α-B₆O(0001) surface, terminated by O over 3 B, from the bulk band edges by HSE06 -> electron affinity 3.10 eV
C24H28B2CaN16O2 (space group P-1), (1-11) surface, ending in H (out of CH2) over CN (out of C2H2N), H, C2H2N, CH2 (out of C2H2N), H, C2N, H, CH (out of CH2) and HO, from the bulk band edges by HSE06 -> electron affinity 1.59 eV
LaTa₃O₉(001) surface (space group Pnma), terminated by 2 Ta over O, from the bulk band edges by HSE06 -> electron affinity 2.28 eV
LiErSe₂(10-14) surface (space group R-3m), terminated by LiErSe₂ over LiErSe₂, from the bulk band edges by r2SCAN (remark: 4f levels left out) -> electron affinity 3.26 eV